First-principles data

## Sc3Mo [Immm]
DFT (r2SCAN) results
E_form: 0.17 eV/atom

## monoclinic barium gallium tantalum oxide (BaGaTaO5) [#15]
vdW-DF-cx results
remark: doubtful: it includes the strain energy of another functional's geometry
E_form: -2.84 eV/atom

## tetragonal ordered InAs0.8Sb0.2 [#119]
DFT (r2SCAN) results
E_form: -0.35 eV/atom

## orthorhombic strontium nickel silicide (Sr2NiSi3) [#25]
r²SCAN+rVV10 results
E_form: -0.56 eV/atom

## tetragonal AuCu2Sn intermetallic [#119]
hybrid DFT (HSE06) results
remark: doubtful: it includes the strain energy of another functional's geometry
E_form: -0.04 eV/atom

## Sb2Se3 [R-3c]
MS2 results
remark: doubtful: it includes the strain energy of another functional's geometry
E_form: -0.15 eV/atom
experiment: Sb2Se3 (Pnma): formation enthalpy -128.7 kJ/mol (298.15 K)

## tetragonal FrRbK2OBr2 [#107]
hybrid DFT (HSE06) results
E_form: -1.53 eV/atom

## hexagonal Nb4GaGeC2 [#187]
DFT (r2SCAN) results
E_form: -0.62 eV/atom

## rhombohedral ordered PbZnS0.5Se1.5 [#160]
MACE-MPA-0 (machine-learned potential) results
E_form: -0.52 eV/atom

## cubic copper silver phosphide (Cu7AgP4) [#215]
hybrid DFT (HSE06) results
E_form: -0.03 eV/atom

## cubic osmium germanide (OsGe) [#198]
PET-MAD-S 1.6 (machine-learned potential) results
E_form: 0.11 eV/atom

## AgTeF6 [Fm-3m]
DFT (r2SCAN) results
E_form: -1.87 eV/atom

## tetragonal indium bismuth vanadium oxide (InBiV2O8) [#119]
mBEEF results
E_form: -2.12 eV/atom

## tetragonal ordered Ba0.5Sr0.5MgSi0.25Ge0.75 [#107]
PET-OMat-S (machine-learned potential) results
E_form: -0.49 eV/atom

## rhombohedral ordered In0.2Ga0.8As0.2Sb0.8 [#160]
OFR2 results
remark: doubtful: it includes the strain energy of another functional's geometry
E_form: -0.18 eV/atom

## rhombohedral barium strontium lanthanum oxide (Ba2SrLa4O9) [#146]
PBEsol+D3 results
E_form: -3.32 eV/atom

## Tl3TaSe4 [I-43m]
DFT (LDA) results
E_form: -0.52 eV/atom

## rhombohedral B3N2Sb [#155]
TPSS results
remark: doubtful: it includes the strain energy of another functional's geometry
E_form: -0.31 eV/atom

## tetragonal In2ZnSiTe4 [#121]
SevenNet-0 (machine-learned potential) results
E_form: -0.25 eV/atom

## MgMnTeO6 [P312]
DFT (r2SCAN) results
remark: not the ground state
E_form: -1.87 eV/atom

## rhombohedral mercury beryllium zinc sulfide (HgBeZn2S4) [#160]
hybrid DFT (HSE06) results
remark: doubtful: it includes the strain energy of another functional's geometry
E_form: -0.76 eV/atom

## Sn3Si5 [R3m]
DFT (r2SCAN) results
E_form: 0.16 eV/atom

## tetragonal MgNbGa2 intermetallic [#123]
SOGGA results
E_form: -0.21 eV/atom

## rhombohedral SrAu2Al intermetallic [#166]
r²SCAN+SOC results
E_form: -0.72 eV/atom

## triclinic Sr3Hf3Sb2P4 [#2]
DFT (r2SCAN) results
E_form: -1.20 eV/atom

## orthorhombic HfMoSi4C6 [#25]
DFT (r2SCAN) results
E_form: -0.11 eV/atom

## tetragonal CaZn2Ag2 intermetallic [#139]
PET-OMat-S (machine-learned potential) results
E_form: -0.22 eV/atom

## tetragonal AgPdSn2 intermetallic [#123]
SCAN+rVV10 results
remark: doubtful: it includes the strain energy of another functional's geometry
E_form: -0.08 eV/atom

## monoclinic indium chromium nickel oxide (In3Cr2NiO6) [#12]
DFT (r2SCAN) results
remark: not the ground state
E_form: -1.59 eV/atom

## Ru2RhCo [P2/m]
SevenNet-l3i5 (machine-learned potential) results
E_form: 0.17 eV/atom

## orthorhombic calcium nickel silicide (CaNi2Si) [#59]
hybrid DFT (HSE06) results
E_form: -0.56 eV/atom

## trigonal Ni3Al2Sn intermetallic [#164]
hybrid DFT (HSE06) results
E_form: -0.50 eV/atom